Calculated properties

Rb₂TeO₂F₄ in C2/m, No. 12, (110)-oriented surface, t_film = 20.7 Å by HISS → computed smallest direct gap 6.230 eV
Cs₂VCl₄Br₂ in I4/mmm, No. 139, (101)-oriented surface, t_film = 11.9 Å by LDA → computed band gap 0.00 eV
intermetallic Fe₆Co in I4/mmm, No. 139, (110)-oriented surface, t_film = 9.9 Å by MACE-MPA-0 (machine-learned potential) → surface energy 2.42 J/m2
TaNb2ReS8 in Imm2 by r2SCAN+D3(BJ) → density of states within about 0.4 eV of the Fermi level 0.378 states/eV per atom
intermetallic IrRhAl₄, (010) film, thickness ≈ 7 Å, indices referred to the ordered cell, Ni substituted for the outermost Al by HSE06 → net moment 0.35 μB/atom
intermetallic Cu₅In in Cmmm, No. 65, (100)-oriented surface, t_film = 7.6 Å by LDA (remark: doubtful) → density of states within about 0.2 eV of the Fermi level 0.344 states/eV per atom
Ce2N2Se in P-3m1, (11-20) surface, 3.9 Å film by rev-vdW-DF2 (remark: doubtful: it includes the strain energy of another functional's geometry) → surface energy 1.15 J/m2
intermetallic Ta₄Ru₅Zn in P4/mmm, No. 123, (110)-oriented surface, t_film = 4.5 Å by r2SCAN+SOC (remark: doubtful: it includes the strain energy of another functional's geometry) → surface energy 2.27 J/m2
scandium niobium germanide ScNbGe in P4/nmm, No. 129, (001)-oriented surface, t_film = 14.8 Å by r2SCAN → work function 2.60 eV
hafnium molybdate in P3̄m1, No. 164 by MS0 → mean electron mass 0.91 m_e
intermetallic Sc₃Ir₂Cu in P4/mmm, No. 123, neutral iridium-on-scandium antisite defect (Ir(Sc)) (14-fold site), simulation box of 24 atoms by r2SCAN → density of states within about 0.4 eV of the Fermi level 0.444 states/eV per atom
samarium nickel germanide SmNi₂Ge₂ in I4/mmm, No. 139, (100)-oriented surface, t_film = 8.1 Å by PBEsol → mean distance to the nearest neighbour 2.437 Å, distance between the film's outermost nuclei 6.430 Å, shortest distance between two atoms 2.293 Å